Computed values

According to transition-state theory with Eckart tunneling on CCSD(T)//ωB97X-D3(BJ), the protolytic elimination of HBr from WH₂Br₃ + H₂ to form WH₃Br₂ in the gas phase (remark: the same calculation in ωB97M-V missed its lab check on rates; strong spin-orbit coupling is left out; its basis overbinds saddles with such heavy atoms, so the barrier is probably too low) has a log10 of the rate constant in cm³ molecule⁻¹ s⁻¹ (100 °C, high-pressure limit) of -26.6, a log10 of the rate constant in cm³ molecule⁻¹ s⁻¹ (200 °C, high-pressure limit) of -23.5, a log10 of the rate constant in cm³ molecule⁻¹ s⁻¹ (300 °C, high-pressure limit) of -21.5 and a log10 of the rate constant in cm³ molecule⁻¹ s⁻¹ (400 °C, high-pressure limit) of -20.1.